We ran r2SCAN+rVV10 on the etch step (*O)2SiF2 + PF5(g) → (*O)SiF3 + *OPF4 (PF5 breaking the Si-O back bond; once the site has reacted with 1 HF) on (101) surface of α-cristobalite SiO2 with a single-silanol density of 4.9 nm⁻² (1.63 nm² cell) (remark: charges from the smooth valence density) and found that its Bader charge of the reacting Si atom at the transition state is 3.29 e, its Bader charge of the reacting O atom at the transition state is -1.55 e, its Bader charge of the reacting P atom at the transition state is 3.83 e and its Bader charge of the reacting F atom at the transition state is -0.81 e.